Simulation summary

WC gives Bi₂Cu₃ [#164] (remark: doubtful) a N(E) within ~0.2 eV of E_F of 0.391 states/eV per atom.
MACE-MPA-0 (machine-learned potential) gives the neutral point defect V(O) (site 7 of 8) in Cd₃MgO₈Zn₄ [#156] (48-atom simulation cell, with respect to the elemental phases) a defect formation energy of 5.12 eV.